zirconium yttrium oxide glass (Zr₀.₆₃Y₀.₃₇O₁.₈₁₅) | r²SCAN+rVV10 (remark: a learned potential made the glass) | material density: 5.330 g/cc | Young's modulus (Y): 131.389 GPa | avg. CN of cations: 6.428 | mean bond distance: 2.195 angstrom | formation energy: -3.735 eV per atom
amorphous As22Si16Se62 | r²SCAN+rVV10 (remark: a learned potential made the glass) | material density: 3.83 g/cc
hafnium yttrium oxide glass (Hf₀.₇₁Y₀.₂₉O₁.₈₅₅) | r²SCAN+rVV10 (remark: a learned potential made the glass) | material density: 8.383 g/cc | Young's modulus (Y): 138.288 GPa | avg. CN of cations: 6.534 | mean bond distance: 2.173 angstrom | formation energy: -3.781 eV per atom
Se-Te-Sb-As glass (18.2 at.% Te, 13 at.% Sb and 11 at.% As, balance Se) | a learned potential | mass density ρ_m: 4.914 g/cc | total atom concentration: 31.835 atoms/nm³
aluminum zirconium oxide glass (Al₀.₅₈Zr₀.₄₂O₁.₇₁) | r²SCAN+rVV10 (remark: a learned potential made the glass) | material density: 4.352 g/cc | Young's modulus (Y): 148.091 GPa | avg. CN of cations: 5.485 | mean bond distance: 1.977 angstrom | formation energy: -3.412 eV per atom
(Hf₀.₇₁Ti₀.₂₉)O₂ glass | r²SCAN+rVV10 (remark: a learned potential made the glass) | material density: 7.99 g/cc
amorphous Mg54Ti21Fe18Ni7 | DFT (r2SCAN) (remark: a learned potential made the glass; the alloy has partly unmixed) | material density: 3.38 g/cc
Ge-Te-As-Sb glass (31 at.% Te, 17 at.% As and 10 at.% Sb, balance Ge) | r²SCAN+rVV10 (remark: a learned potential made the glass) | material density: 5.452 g/cc | Young's modulus (Y): 36.430 GPa | average CN: 3.160 | mean bond distance: 2.624 angstrom | formation energy: 0.089 eV per atom